Calculations on a $\mathrm{Ba_{In}}$ center in indium monoantimonide with r2SCAN+rVV10 yield a distance between Ba and its nearest neighbor Sb in the +1 charge state of 3.25 Å and an off-centre displacement of the Ba atom at charge +1 of 1.55 Å.

Calculations on the gas-phase metathesis of IrCl(CO)$_{3}$ with SiH$_{3}$N(CH$_{3}$)$_{2}$ to form Ir(N(CH$_{3}$)$_{2}$)(CO)$_{3}$ and SiH$_{3}$Cl with ωB97M-V//ωB97X-D3(BJ) (remark: not checked against measurements; the saddle lies below the separated products) yield an enthalpy of activation at 298 K (singlet pathway, from separated reactants) of 44.2 kJ mol⁻¹.